We ran RPBE on a single Mo adatom on a 3% biaxially stretched Mo(110) surface (remark: not checked against measurements) and found that its lowest-barrier direction's hop activation energy is 0.573 eV.
We ran PBEsol on a single Ir adatom on Ir(111) with Ta in a quarter of its top layer (remark: not checked against measurements; the added element's arrangement is assumed) and found that its lowest-barrier direction's hop activation energy is 0.629 eV.
We ran r²SCAN+rVV10 on one Ru adatom on 0.25 ML N/Cu(100) (remark: not checked against measurements; the added element's arrangement is assumed) and found that its lowest-barrier direction's hop activation energy is 0.895 eV.
When an isolated Cr adatom on the bare TiN(100) surface is calculated with r²SCAN+rVV10 (remark: this method missed its lab check on barriers; the program warned about an electronic state), the lowest-barrier direction's hop activation energy is 0.272 eV.
We ran r²SCAN+rVV10 on a lone Cu ad-atom on Al(111) (remark: this method missed its lab check on barriers) and found that its lowest-barrier direction's hop activation energy is 0.037 eV and its activation energy for adatom exchange with a surface atom is 0.555 eV.
We ran r²SCAN+rVV10 on a lone Cu ad-atom on Zr(0001) (remark: this method missed its lab check on barriers; the slab's magnetism may be an artefact) and found that its lowest-barrier direction's hop activation energy is 0.058 eV.
We ran rev-vdW-DF2 on a lone C adatom on otherwise adsorbate-free α-Al₂O₃(0001) (remark: the same calculation in r2SCAN+rVV10 missed its lab check on barriers) and found that its lowest-barrier direction's hop activation energy is 1.154 eV.
We ran RPBE on a single Mo adatom on the Co_0.75Cu_0.25 top layer of Co(0001) (remark: not checked against measurements; functionals disagree on its spin; the added element's arrangement is assumed) and found that its lowest-barrier direction's hop activation energy is 0.973 eV and its activation energy for adatom exchange with a surface atom is 1.524 eV.